Calculated properties

crystal	space group	case	functional	remark	result
magnesium monoxide (MgO)	-	Re_Mg center, lowest-energy structure taken separately for each charge	hybrid DFT (HSE06)	not checked against measurements	transition level above valence band (+2/+1) 3.63 eV; pressure coefficient of the transition level's height above the valence band (+2/+1) -15 meV/GPa; pressure coefficient of the transition level's depth below the conduction band (+2/+1) 80 meV/GPa
o-hafnium(IV) oxide	Pca21	Sr_Hf–V_O pair, lowest-energy structure taken separately for each charge	DD-r2SCAN	not checked against measurements	transition level above valence band (0/-1) 4.68 eV; pressure coefficient of the transition level's height above the valence band (0/-1) 4 meV/GPa; pressure coefficient of the transition level's depth below the conduction band (0/-1) 8 meV/GPa
diamond-cubic Ge	Fd-3m	In on Ge's site next to S on Ge's site, in its lowest form at each charge	hybrid DFT (HSE06)	one charge would lose its carrier to a band	transition level above valence band (0/-1) 0.74 eV; pressure coefficient of the transition level's height above the valence band (0/-1) -10 meV/GPa; pressure coefficient of the transition level's depth below the conduction band (0/-1) 61 meV/GPa
excess Rh atom in BPSG with B:P:Si = 3:2:14	-	mean over the most stable site of each cell	HSE06 on r2SCAN geometries	not checked against measurements; the glass is a bond-switching model; inside a band	transition level above valence band (+3/+2) -0.42 eV